* CH3NC(CH3)NC adsorbed on Ru(10-15): rev-vdW-DF2 shortest C–Ru bond length between adsorbate and surface 2.07 angstrom, shortest N–Ru bond length between adsorbate and surface 2.08 angstrom, longest carbon-nitrogen bond length in the adsorbate 1.46 angstrom, C–C bond length in the adsorbate 1.49 angstrom